Simulation summary

## amorphous InGaZnO4 of low density (5.24 g/cm³), O atom (neighbours Ga at 1.84 Å (which has 3 O), Ga at 1.88 Å (4 O), Zn at 2.06 Å (4 O); 2.85 Å from the defect) at an O vacancy (charge +1; the missing O was bonded to 1 Ga and 2 Zn; nearest metals Ga at 1.8 Å, Zn at 2.0 Å, Zn at 2.2 Å, Zn at 3.0 Å and Ga at 3.6 Å)
LAK on r2SCAN geometries results
remark: a learned potential made the glass; this form is never the stable one in HSE06
atomic s spin population ρ_s in the PAW sphere: 0.006 electrons
atomic p spin population (PAW sphere): 0.034 electrons

## amorphous In-Ga-Zn-O (In:Ga:Zn = 2:1:1), O atom (neighbours Ga at 1.83 Å (which has 4 O), Zn at 1.92 Å (3 O), Zn at 1.97 Å (3 O); 3.11 Å from the defect) at an O vacancy (charge +1; the missing O was bonded to 3 In and 1 Zn; nearest metals Zn at 1.9 Å, In at 2.0 Å, In at 2.4 Å, In at 2.7 Å and Zn at 3.5 Å)
r2SCAN results
remark: a learned potential made the glass; this form is never the stable one in HSE06
atomic s spin population ρ_s in the PAW sphere: 0.004 electrons
atomic p spin population (PAW sphere): 0.048 electrons

## non-crystalline In-Ga oxide of metal composition In:Ga = 2:1, O atom (neighbours Ga at 2.01 Å (which has 4 O), In at 2.08 Å (5 O), In at 2.22 Å (6 O), In at 2.31 Å (6 O); 3.12 Å from the defect) at an O vacancy (charge +1; the missing O was bonded to 2 In and 1 Ga; nearest metals Ga at 1.9 Å, In at 2.0 Å, In at 2.7 Å, In at 3.3 Å and In at 3.5 Å)
HSE06 on r2SCAN geometries results
remark: a learned potential made the glass; it may ionize in a larger cell; this form is never the stable one in HSE06
atomic s spin population ρ_s in the PAW sphere: 0.005 electrons
atomic p spin population (PAW sphere): 0.046 electrons

## amorphous In-Ga-Zn-O (In:Ga:Zn = 5:1:6), Zn atom (neighbours O at 1.95, 2.07 and 2.17 Å; H at 1.65 Å; nearest metal Zn at 2.80 Å; 1.65 Å from the defect) at an O vacancy holding one H (charge 0; as H on metal; the missing O was bonded to 1 In and 3 Zn; nearest metals Zn at 1.9 Å, Zn at 2.0 Å, In at 2.2 Å, Zn at 2.2 Å and Zn at 3.1 Å)
LAK on r2SCAN geometries results
remark: a learned potential made the glass; it may ionize in a larger cell; this form is never the stable one in HSE06
atomic s spin population ρ_s in the PAW sphere: 0.026 electrons
atomic p spin population (PAW sphere): 0.039 electrons
spin-up minus spin-down d occupation in the atom's PAW sphere: 0.006 electrons